Calculated properties

Within r2SCAN meta-GGA, La2Ni2Zn [Immm] is found to have a superconducting temperature at other mu star (0.10) of 4.4 K and a superconducting temperature at other mu star (0.16) of 2.5 K.
Within r2SCAN meta-GGA, Y$_2$CoGa$_8$ [P4/mmm] is found to have a superconducting temperature at other mu star (0.10) of 1.1 K and a superconducting temperature at other mu star (0.16) of 0.24 K.
Within r2SCAN meta-GGA, MgNb$_3$Ru$_4$ [I4/mmm] is found to have a superconducting temperature at other mu star (0.10) of 5.4 K and a superconducting temperature at other mu star (0.16) of 2.6 K.
Within r2SCAN meta-GGA, W$_2$C [P$\bar{3}$1m] is found to have a superconducting temperature at other mu star (0.10) of 15 K and a superconducting temperature at other mu star (0.16) of 11 K.
Within r2SCAN meta-GGA, Ti$_2$Ge$_3$Si [C222$_1$] is found to have a superconducting temperature at other mu star (0.10) of 0.12 K and a superconducting temperature at other mu star (0.16) of 0.00 K.
Zr$_6$RuSb$_2$ [P$\bar{6}$2m] was studied in r2SCAN meta-GGA, where its superconducting temperature at other mu star (0.10) equals 8.5 K and its superconducting temperature at other mu star (0.16) equals 5.6 K.
Ca$_4$PtZn$_3$ [Pmm2] was studied in PBEsol + SOC, where its superconducting temperature at other mu star (0.10) equals 0.31 K and its superconducting temperature at other mu star (0.16) equals 0.00 K.
Within PBEsol + SOC, Pt$_5$AgSi [P4/mmm] is found to have a superconducting temperature at other mu star (0.10) of 0.00 K and a superconducting temperature at other mu star (0.16) of 0.00 K.
Within r2SCAN meta-GGA, CaIrSn$_2$ [Cmcm] is found to have a superconducting temperature at other mu star (0.10) of 0.00 K and a superconducting temperature at other mu star (0.16) of 0.00 K.
stumpflite (PtSb) was studied in r2SCAN meta-GGA, where its superconducting temperature at other mu star (0.10) equals 2.6 K and its superconducting temperature at other mu star (0.16) equals 1.3 K.
Within r2SCAN meta-GGA, Sr$_3$ZnIn [Cmcm] is found to have a superconducting temperature at other mu star (0.10) of 0.00 K and a superconducting temperature at other mu star (0.16) of 0.00 K.
ZrNi$_4$P$_2$ [P4$_2$/mnm] was studied in r2SCAN meta-GGA, where its superconducting temperature at other mu star (0.10) equals 1.2 K and its superconducting temperature at other mu star (0.16) equals 0.20 K.